{"compound": "zinc-blende gallium(III) phosphide", "space_group": "F-43m", "system": "Sn substitutional on P (Sn_P), charge 0, spin 1/2, about C1 symmetry, nucleus: Sn with 4 Ga at 2.52 to 2.66 Å, part of the defect and with the most spin", "method": "DD-PBE0 on HSE06 geometries", "atomic spin population (Voronoi partitioning) [electrons]": 0.254}
{"compound": "monoclinic HfO2", "space_group": "P21/c", "system": "technetium dopant on a hafnium site, charge -2, spin 1/2, about C1 symmetry, nucleus: Hf with 7 O at 2.03 to 2.27 Å, 3.13 Å from the atom with the most spin", "method": "DFT-HSE06", "atomic spin population (Voronoi partitioning) [electrons]": 0.000, "d contribution to the site's PAW-sphere spin magnetisation [electrons]": -0.001}
{"compound": "ZrSiO4", "space_group": "I41/amd", "system": "F on O's site next to a vacancy of Zr, charge 0, spin 1/2, about C1 symmetry, nucleus: Si with 4 O at 1.60 to 1.69 Å, 1.69 Å from the atom with the most spin", "method": "r2SCAN on HSE06 geometries", "remark": "this charge is never the stable one", "atomic spin population (Voronoi partitioning) [electrons]": -0.010}
{"compound": "3C-carborundum", "system": "Sc substitutional on Si (Sc_Si), 3C polytype, charge 0, spin 1/2, about C3v symmetry, nucleus: Si with 4 C at 1.84 to 1.90 Å, 3.86 Å from the atom with the most spin, mean of 6 alike", "method": "r2SCAN on HSE06 geometries", "atomic spin population (Voronoi partitioning) [electrons]": 0.000}
{"compound": "baddeleyite (zirconium oxide)", "system": "N–Cl defect pair (N_O–Cl_O), charge -1, spin 1/2, on the O site with 4 Zr at a mean 2.21 Å and the O site with 3 Zr at a mean 2.09 Å, about C1 symmetry, nucleus: Zr with 7 O at 2.06 to 2.30 Å, 5.56 Å from the atom with the most spin", "method": "PBEsol on HSE06 geometries", "atomic spin population (Voronoi partitioning) [electrons]": 0.008}
{"compound": "α-quartz GeO2", "space_group": "P3121", "system": "Hf on Ge's site next to P on Ge's site, charge 0, spin 1/2, about C1 symmetry, nucleus: P with 4 O at 1.53 to 1.56 Å, part of the defect, 3.55 Å from the atom with the most spin", "method": "DFT-HSE06", "remark": "this charge is never the stable one", "atomic spin population (Voronoi partitioning) [electrons]": 0.002, "d contribution to the site's PAW-sphere spin magnetisation [electrons]": 0.002}
{"compound": "zinc-blende SiGe", "space_group": "F-43m", "system": "Fe substitutional on Si (Fe_Si), an ordered alloy, charge -2, spin 2, about Td symmetry, nucleus: Fe with 4 Ge at 2.43 Å, part of the defect and with the most spin", "method": "DD-PBE0 on HSE06 geometries", "atomic spin population (Voronoi partitioning) [electrons]": 3.637}
{"compound": "β-Si3N4", "space_group": "P63/m", "system": "Os on Si's site, charge -1, spin 1/2, about Cs symmetry, nucleus: Os with 5 N at 1.89 to 2.46 Å, part of the defect and with the most spin", "method": "r2SCAN on HSE06 geometries", "atomic spin population (Voronoi partitioning) [electrons]": 0.630}